DFT results

Li1 O1 Rb1 in Pnma, element: Li, temperature: 600, vacancies: 2 / PET-MAD, by classical dynamics / activation energy of Li's diffusion with 2% of its sites empty, in dynamics under a universal potential -0.01 eV